| Formula | Space group | Theory | Result |
|---|---|---|---|
| CrO6Sr2U | P21/c, No. 14 | r2SCAN+U | out-of-plane (⊥ ab) electron effective mass m* 0.73 m_e; a-axis electron effective mass 37 m_e; electron effective mass me* along the b direction 39 m_e |
| VWO4 | Pbcn | r2SCAN+U | EFG Vzz (V) -5.44 ×10²¹ V/m²; EFG asymmetry (V) 0.82; magnitude of CQ(V) 6.84 MHz; highest-frequency V NQR line 1.36 MHz; EFG Vzz (W) 14.1 ×10²¹ V/m²; EFG asymmetry (W) 0.69 |